Calculated properties

At the r2SCAN meta-GGA level, TlCuZnSe2 in I-4m2, #119 shows a calculated density of 7.27 g/cm³, an E_hull (compound itself excluded from the hull) of 45 meV/atom and a cohesive energy of the solid of 2.99 eV atom⁻¹.

According to r2SCAN+rVV10, SrH3BO4 in Cc has a calculated density of 3.51 g/cm³, an E_hull (compound itself excluded from the hull) of 44 meV/atom and a cohesive energy of the solid of 5.01 eV atom⁻¹.

At the DFT (PBE) level, marcasite RuP2 shows a calculated density of 6.13 g/cm³, an E_hull (compound itself excluded from the hull) of -75 meV/atom and a cohesive energy of the solid of 5.20 eV atom⁻¹. Measurements on it find a density of 6.256 g/cm³ (loellingite, 298 K).

According to r2SCAN meta-GGA, NiGa3 in Cmmm has a calculated density of 7.08 g/cm³, a cohesive energy of the solid of 3.53 eV atom⁻¹ and a total density of states (TDOS) at E_F of 0.34 per eV per atom.

At the r2SCAN+U level, Sr2NiIrO6 in I4/m, #87 shows a calculated density of 7.12 g/cm³.

At the r2SCAN+rVV10 level, CaMn2O4 in Cmcm, #63 shows a calculated density of 4.86 g/cm³, an E_hull (compound itself excluded from the hull) of 48 meV/atom and a cohesive energy of the solid of 5.44 eV atom⁻¹. In the lab, CaMn2O4 (marokite, Pbcm) shows a density of 4.63 g/cm³ (single crystal, X-ray density).

At the PBE+U level, ZnVO3 in Cmcm shows a calculated density of 3.79 g/cm³.

At the r2SCAN meta-GGA level, LiOsSn4 in I4/mcm, #140 shows a calculated density of 8.98 g/cm³, an E_hull (compound itself excluded from the hull) of -10 meV/atom, a cohesive energy of the solid of 3.91 eV atom⁻¹ and a total density of states (TDOS) at E_F of 0.39 per eV per atom.